Simulation summary

When polar orthorhombic (Pca21) ZrO2 with La on 9.38% of the cation sites and V on 9.38% of the cation sites (fully relaxed, single Zr26La3V3O64 SQS) is calculated with r²SCAN+rVV10 (remark: the polar phase is strongly distorted), the mean static permittivity (at fixed strain) is 33.5, the static permittivity along the long axis a (at fixed strain) is 24.3, the static permittivity along b (at fixed strain) is 34.1 and the static permittivity along the polar axis c (at fixed strain) is 42.1.
When Hf0.75Zr0.25O2 with the monoclinic P21/c structure and 3.12% cationic substitution by Ti (fully relaxed, single Hf23Zr8TiO64 SQS) is calculated with HSE06 hybrid DFT, the mean static permittivity (at fixed strain) is 18.3, the lowest principal static permittivity (at fixed strain) is 15.2, the middle principal static permittivity (at fixed strain) is 18.7 and the highest principal static permittivity (at fixed strain) is 20.9.
We ran DFT-LDA on ZrO2 with the monoclinic P21/c structure and 6.25% cationic substitution by Sn (film constrained in plane to the (001) net of the polar phase, biaxially strained by -2%, own lowest-energy orientation, alloy modeled by one Zr30Sn2O64 SQS) (remark: not checked against measurements) and found that its mean static permittivity (at fixed strain) is 18.5, its static permittivity normal to the film (at fixed strain, with its long axis along the film's normal and its twofold axis in the film's plane) is 15.7, its mean optical permittivity is 5.30, its lowest principal static permittivity (at fixed strain) is 15.5, its middle principal static permittivity (at fixed strain) is 19.3 and its highest principal static permittivity (at fixed strain) is 20.6.
We ran DFT (PBEsol) on tetragonal (P42/nmc) Hf0.5Zr0.5O2 with Ba on 6.25% of the cation sites and Nb on 12.5% of the cation sites (stress-free, one quasi-random Hf13Zr13Nb4Ba2O64 cell) (remark: the same calculation in r2SCAN+rVV10 missed its lab check; the tetragonal cell is distorted, and is tetragonal only on average; the cell is held, and may deform if free) and found that its mean static permittivity (at fixed strain) is 36.6, its lowest principal static permittivity (at fixed strain) is 20.9, its middle principal static permittivity (at fixed strain) is 37.9 and its highest principal static permittivity (at fixed strain) is 51.0.
We ran DFT-LDA on Ruddlesden-Popper Sr5Ti4O13 with Sr-site Ba substitution (x = 4/2 per formula unit) (lowest arrangement found, stress-free, space group Fmm2, the ideal Ruddlesden-Popper cell's axes a ≤ b, single domain at 0 K and fixed strain) (remark: the same calculation in r2SCAN+rVV10 missed its lab check; a very soft mode makes the permittivity uncertain along one axis; functionals disagree on how polar it is; the cell is polar, so this may be a frozen ferroelectric's response) and found that its mean static permittivity is 356, its static permittivity along a is 510, its static permittivity along b is 510 and its static permittivity along c is 50.3.
When monoclinic (P21/c) HfO2 with Ba on 6.25% of the cation sites and Nb on 12.5% of the cation sites (stress-free, one quasi-random Hf26Nb4Ba2O64 cell) is calculated with HSE06 hybrid DFT, the mean static permittivity (at fixed strain) is 21.2, the lowest principal static permittivity (at fixed strain) is 16.3, the middle principal static permittivity (at fixed strain) is 21.6 and the highest principal static permittivity (at fixed strain) is 25.6.
When rock-salt MgO with 2 Li on Mg sites and 2 F on O sites in a 16-formula-unit supercell (lowest arrangement found, stress-free, space group Fmmm, pseudocubic axes a ≤ b ≤ c, single domain at 0 K and fixed strain) is calculated with DFT-LDA (remark: the same calculation in r2SCAN+rVV10 missed its lab check; r2SCAN+rVV10 misses the rise in permittivity seen in real (Be,Mg)O films), the mean static permittivity is 9.32, the static permittivity along a is 9.54, the static permittivity along b is 9.21 and the static permittivity along c is 9.21.
We ran HSE06 hybrid DFT on La-substituted polar orthorhombic Hf0.25Zr0.75O2 with La on 12.5% of cation sites and 3.12% of the O sites vacant to compensate it (fully relaxed, single Zr21Hf7La4O62 SQS) (remark: the polar phase is strongly distorted) and found that its mean static permittivity (at fixed strain) is 28.4, its static permittivity along the long axis a (at fixed strain) is 23.1, its static permittivity along b (at fixed strain) is 29.6 and its static permittivity along the polar axis c (at fixed strain) is 32.5.
When the tetragonal polymorph of Hf0.5Zr0.5O2 (P42/nmc) with 6.25% of its cation sites taken by Ba and 6.25% by W (fully relaxed, single Hf14Zr14Ba2W2O64 SQS) is calculated with r2SCAN meta-GGA (remark: the same calculation in r2SCAN+rVV10 missed its lab check; the tetragonal cell is distorted, and is tetragonal only on average), the mean static permittivity (at fixed strain) is 34.8, the lowest principal static permittivity (at fixed strain) is 23.8, the middle principal static permittivity (at fixed strain) is 38.2 and the highest principal static permittivity (at fixed strain) is 42.5.
We ran r2SCAN meta-GGA on the tetragonal polymorph of HfO2 (P42/nmc) with 6.25% of its cation sites taken by Ca and 12.5% by Nb (fully relaxed, single Hf26Nb4Ca2O64 SQS) (remark: the same calculation in r2SCAN+rVV10 missed its lab check; the tetragonal cell is distorted, and is tetragonal only on average; the cell is held, and may deform if free) and found that its mean static permittivity (at fixed strain) is 46.0, its lowest principal static permittivity (at fixed strain) is 18.2, its middle principal static permittivity (at fixed strain) is 47.6 and its highest principal static permittivity (at fixed strain) is 72.2.
We ran r²SCAN+rVV10 with PBEsol's Born charges and ε∞ on BaTiO3 (perovskite, 8 f.u.) with Al-for-Ti substitution (×1) and interstitial H (×1) (lowest-energy config. found, stress = 0, SG P1, pseudocubic a ≤ b ≤ c, single domain, 0 K, const. strain) (remark: this method missed its lab check; the cell is polar, so this may be a frozen ferroelectric's response) and found that its mean static permittivity is 102, its static permittivity along a is 220, its static permittivity along b is 51.2 and its static permittivity along c is 34.3.
We ran r²SCAN+rVV10 on Al/H co-substituted polar orthorhombic HfO2, Al at 3.12% of the cation sublattice and H at 1.56% of the anion sublattice (fully relaxed, single Hf31AlO63H SQS) and found that its mean static permittivity (at fixed strain) is 21.0, its static permittivity along the long axis a (at fixed strain) is 18.5, its static permittivity along b (at fixed strain) is 22.8 and its static permittivity along the polar axis c (at fixed strain) is 21.6.
When tetragonal P42/nmc ZrO2 co-doped with Al on 3.12% of cation sites and Cl on 1.56% of anion sites (fully relaxed, single Zr31AlO63Cl SQS) is calculated with r²SCAN+rVV10 (remark: this method missed its lab check), the mean static permittivity (at fixed strain) is 47.9, the lowest principal static permittivity (at fixed strain) is 18.3, the middle principal static permittivity (at fixed strain) is 62.5 and the highest principal static permittivity (at fixed strain) is 62.9.
When perovskite BaTiO3 with 2 Na for Ba and 2 Ta for Ti in 8 formula units (one quasi-random cell, stress-free, space group Cm, pseudocubic axes a ≤ b ≤ c, single domain at 0 K and fixed strain) is calculated with DFT-LDA (remark: the same calculation in r2SCAN+rVV10 missed its lab check; the cell is polar, so this may be a frozen ferroelectric's response), the mean static permittivity is 85.4, the static permittivity along a is 106, the static permittivity along b is 106 and the static permittivity along c is 45.0.
We ran r²SCAN+rVV10 on Pca2₁ HfO2 with 12.5% Y on cation sites and compensating vacancies on 3.12% of O sites, dopants filling adjacent cation planes perpendicular to the b axis in turn (no external stress, supercell composition Hf28Y4O62) and found that its mean static permittivity (at fixed strain) is 21.7, its static permittivity along the long axis a (at fixed strain) is 19.3, its static permittivity along b (at fixed strain) is 22.0 and its static permittivity along the polar axis c (at fixed strain) is 24.0.
When monoclinic Hf0.25Zr0.75O2, space group P21/c, doped with gadolinium (6.25% of cation sites) and containing 1.56% compensating oxygen vacancies (fully relaxed, single Zr23Hf7Gd2O63 SQS) is calculated with r²SCAN+rVV10, the mean static permittivity (at fixed strain) is 18.9, the lowest principal static permittivity (at fixed strain) is 15.9, the middle principal static permittivity (at fixed strain) is 19.5 and the highest principal static permittivity (at fixed strain) is 21.2.
When Ag-doped, O-deficient tetragonal Hf0.5Zr0.5O2 (P42/nmc) with Ag on 6.25% of cation sites and compensating vacancies on 4.69% of O sites (fully relaxed, single Hf15Zr15Ag2O61 SQS) is calculated with DFT (PBEsol) (remark: the same calculation in r2SCAN+rVV10 missed its lab check; the tetragonal cell is distorted, and is tetragonal only on average), the mean static permittivity (at fixed strain) is 29.9, the lowest principal static permittivity (at fixed strain) is 27.2, the middle principal static permittivity (at fixed strain) is 29.4 and the highest principal static permittivity (at fixed strain) is 33.1.
When polar orthorhombic (Pca21) ZrO2 with Ho on 6.25% of the cation sites and compensating vacancies on 1.56% of the O sites (stress-free, one quasi-random Zr30Ho2O63 cell) is calculated with DFT-LDA, the mean static permittivity (at fixed strain) is 25.0, the static permittivity along the long axis a (at fixed strain) is 21.0, the static permittivity along b (at fixed strain) is 26.3 and the static permittivity along the polar axis c (at fixed strain) is 27.6.
When the tetragonal polymorph of Hf0.5Zr0.5O2 (P42/nmc) with 3.12% of its cation sites taken by Sr and 6.25% by Ta (fully relaxed, single Zr15Hf14Ta2SrO64 SQS) is calculated with HSE06 hybrid DFT (remark: the same calculation in r2SCAN+rVV10 missed its lab check; the tetragonal cell is distorted, and is tetragonal only on average), the mean static permittivity (at fixed strain) is 31.5, the lowest principal static permittivity (at fixed strain) is 22.9, the middle principal static permittivity (at fixed strain) is 34.2 and the highest principal static permittivity (at fixed strain) is 37.2.
When Mg-substituted polar orthorhombic Hf0.75Zr0.25O2 with Mg on 6.25% of cation sites and 3.12% of the O sites vacant to compensate it (fully relaxed, single Hf23Zr7Mg2O62 SQS) is calculated with HSE06 hybrid DFT, the mean static permittivity (at fixed strain) is 21.3, the static permittivity along the long axis a (at fixed strain) is 18.6, the static permittivity along b (at fixed strain) is 22.1 and the static permittivity along the polar axis c (at fixed strain) is 23.1.
We ran DFT-LDA on m-Hf0.5Zr0.5O2 (P21/c) with 3.12% N and 3.12% F on the anion sublattice (fully relaxed, single Hf16Zr16O60N2F2 SQS) and found that its mean static permittivity (at fixed strain) is 18.1, its lowest principal static permittivity (at fixed strain) is 15.3, its middle principal static permittivity (at fixed strain) is 19.0 and its highest principal static permittivity (at fixed strain) is 20.2.
When Ga/F co-substituted polar orthorhombic Hf0.5Zr0.5O2, Ga at 3.12% of the cation sublattice and F at 1.56% of the anion sublattice (fully relaxed, single Zr16Hf15GaO63F SQS) is calculated with r2SCAN meta-GGA, the mean static permittivity (at fixed strain) is 23.6, the static permittivity along the long axis a (at fixed strain) is 20.6, the static permittivity along b (at fixed strain) is 25.4 and the static permittivity along the polar axis c (at fixed strain) is 24.9.
We ran r²SCAN+rVV10 with PBEsol's Born charges and ε∞ on Ruddlesden-Popper Ba4Zr3O10 ((001) film at -2% biaxial strain, space group Cmce, the ideal Ruddlesden-Popper cell's axes a ≤ b, single domain at 0 K and fixed strain) (remark: not checked against measurements; the Ruddlesden-Popper cell can't hold tilts that may lower it) and found that its mean static permittivity is 31.4, its static permittivity normal to the film is 30.5, its static permittivity along a is 31.9, its static permittivity along b is 31.9 and its static permittivity along c is 30.5.
We ran DFT-LDA on C-doped m-Hf0.5Zr0.5O2 (P21/c), 1.56% of anion sites substituted, with 1.56% compensating O vacancies (fully relaxed, single Hf16Zr16CO62 SQS) and found that its mean static permittivity (at fixed strain) is 18.4, its lowest principal static permittivity (at fixed strain) is 15.6, its middle principal static permittivity (at fixed strain) is 19.2 and its highest principal static permittivity (at fixed strain) is 20.5.
When Pr-doped, O-deficient tetragonal HfO2 (P42/nmc) with Pr on 18.8% of cation sites and compensating vacancies on 4.69% of O sites (fully relaxed, single Hf26Pr6O61 SQS) is calculated with r2SCAN meta-GGA (remark: the same calculation in r2SCAN+rVV10 missed its lab check; the tetragonal cell is distorted, and is tetragonal only on average; nearer to cubic than to tetragonal), the mean static permittivity (at fixed strain) is 28.0, the lowest principal static permittivity (at fixed strain) is 24.6, the middle principal static permittivity (at fixed strain) is 26.8 and the highest principal static permittivity (at fixed strain) is 32.6.
We ran HSE06 hybrid DFT on Ga-doped, O-deficient tetragonal Hf0.75Zr0.25O2 (P42/nmc) with Ga on 12.5% of cation sites and compensating vacancies on 3.12% of O sites (fully relaxed, single Hf21Zr7Ga4O62 SQS) (remark: the same calculation in r2SCAN+rVV10 missed its lab check; the tetragonal cell is distorted, and is tetragonal only on average) and found that its mean static permittivity (at fixed strain) is 25.4, its lowest principal static permittivity (at fixed strain) is 21.5, its middle principal static permittivity (at fixed strain) is 25.5 and its highest principal static permittivity (at fixed strain) is 29.4.
When monoclinic (P21/c) HfO2 with Y on 6.25% of cation sites and H on 3.12% of anion sites (fully relaxed, single Hf30Y2O62H2 SQS) is calculated with r²SCAN+rVV10, the mean static permittivity (at fixed strain) is 16.9, the lowest principal static permittivity (at fixed strain) is 14.1, the middle principal static permittivity (at fixed strain) is 17.6 and the highest principal static permittivity (at fixed strain) is 19.0.
When Hf0.75Zr0.25O2 with the monoclinic P21/c structure and 6.25% cationic substitution by Ti (fully relaxed, single Hf23Zr7Ti2O64 SQS) is calculated with r2SCAN meta-GGA, the mean static permittivity (at fixed strain) is 19.4, the lowest principal static permittivity (at fixed strain) is 15.7, the middle principal static permittivity (at fixed strain) is 20.2 and the highest principal static permittivity (at fixed strain) is 22.5.
When a perovskite (BaZrO3)_8 cell with Bi occupying 1 and Li occupying 1 of the Ba positions (lowest-energy configuration found, zero stress, SG P4mm, pseudocubic a ≤ b ≤ c, single-domain, 0 K, strain held fixed) is calculated with DFT-LDA (remark: the same calculation in r2SCAN+rVV10 missed its lab check; the cell is polar, so this may be a frozen ferroelectric's response), the mean static permittivity is 35.6, the static permittivity along a is 37.3, the static permittivity along b is 37.3 and the static permittivity along c is 32.2.
When oxygen-deficient, yttrium-doped HfO2 in the tetragonal P42/nmc structure (compensating vacancies on 1.56% of O sites, dopants on 6.25% of cation sites and filling one by one the adjacent cation layers stacked along b of the polar cell) (no external stress, supercell composition Hf30Y2O63) is calculated with DFT-LDA (remark: the same calculation in r2SCAN+rVV10 missed its lab check; the tetragonal cell is distorted, and is tetragonal only on average; the cell is held, and may deform if free; functionals disagree widely), the mean static permittivity (at fixed strain) is 48.2, the lowest principal static permittivity (at fixed strain) is 20.9, the middle principal static permittivity (at fixed strain) is 55.1 and the highest principal static permittivity (at fixed strain) is 68.7.
We ran r²SCAN+rVV10 on Gd-substituted polar orthorhombic Hf0.75Zr0.25O2 with Gd on 6.25% of cation sites and 1.56% of the O sites vacant to compensate it (fully relaxed, single Hf23Zr7Gd2O63 SQS) and found that its mean static permittivity (at fixed strain) is 22.0, its static permittivity along the long axis a (at fixed strain) is 19.3, its static permittivity along b (at fixed strain) is 23.3 and its static permittivity along the polar axis c (at fixed strain) is 23.5.
We ran r²SCAN+rVV10 with PBEsol's Born charges and ε∞ on V-substituted anatase TiO2 with 4 of the Ti atoms replaced and 1 removed in every 12 formula units (most stable ordering identified (P1), optimized at zero stress, undistorted anatase axes labeled so that a ≤ b, single-domain state at 0 K and fixed strain) (remark: this method missed its lab check; the cell is polar, so this may be a frozen ferroelectric's response) and found that its mean static permittivity is 46.7, its static permittivity along a is 68.7, its static permittivity along b is 45.9 and its static permittivity along c is 25.6.